{"compound": "gaseous Al(CF3)", "system": "name: (trifluoromethyl)aluminium", "method": "PBE0-D3(BJ)//ωB97X-D3(BJ)", "remark": "not checked against measurements", "vertical electron affinity (VEA) [eV]": 0.70, "adiabatic electron affinity (AEA) [eV]": 0.77, "E(neutral) − E(anion) at the anion's equilibrium geometry [eV]": 0.83}
{"compound": "gaseous TiMeCl", "system": "name: chloro(methyl)titanium", "method": "B2GP-PLYP-D3(BJ)//ωB97X-D3(BJ)", "remark": "not checked against measurements; spin-contaminated", "vertical electron affinity (VEA) [eV]": 0.67}
{"compound": "gaseous GaCl2I", "system": "name: dichloroiodogallium", "method": "PBE0-D3(BJ)//ωB97X-D3(BJ)", "remark": "not checked against measurements; probably a little low, as the bonds to iodine come out too short", "vertical electron affinity (VEA) [eV]": 0.73, "E(neutral) − E(anion) at the anion's equilibrium geometry [eV]": 3.12}
{"compound": "gaseous VI4", "system": "name: vanadium tetraiodide", "method": "PBE0-D3(BJ)//ωB97X-D3(BJ)", "remark": "not checked against measurements; probably a little low, as the bonds to iodine come out too short", "vertical electron affinity (VEA) [eV]": 3.65, "E(neutral) − E(anion) at the anion's equilibrium geometry [eV]": 4.16}
{"compound": "gaseous CoCl(CO)3", "system": "name: tricarbonylchlorocobalt", "method": "PBE0-D3(BJ)//ωB97X-D3(BJ)", "remark": "not checked against measurements; the double hybrid and the other functionals disagree; a ground state's spin is unsure", "vertical electron affinity (VEA) [eV]": 1.30}
{"compound": "gaseous GeI3", "system": "name: triiodogermyl radical", "method": "B2GP-PLYP-D3(BJ)//ωB97X-D3(BJ)", "remark": "not checked against measurements; probably a little low, as the bonds to iodine come out too short", "vertical electron affinity (VEA) [eV]": 2.90, "E(neutral) − E(anion) at the anion's equilibrium geometry [eV]": 3.95}
{"compound": "gaseous Mo(NtBu)2Br2", "system": "name: dibromobis(tert-butylimido)molybdenum", "method": "B2GP-PLYP-D3(BJ)//ωB97X-D3(BJ)", "remark": "not checked against measurements", "vertical electron affinity (VEA) [eV]": 0.73, "adiabatic electron affinity (AEA) [eV]": 1.40, "E(neutral) − E(anion) at the anion's equilibrium geometry [eV]": 1.79}
{"compound": "gaseous BH2(CF3)", "system": "name: (trifluoromethyl)borane", "method": "CCSD(T)//ωB97X-D3(BJ)", "remark": "not checked against measurements", "vertical electron affinity (VEA) [eV]": 0.65, "adiabatic electron affinity (AEA) [eV]": 0.94, "E(neutral) − E(anion) at the anion's equilibrium geometry [eV]": 1.20}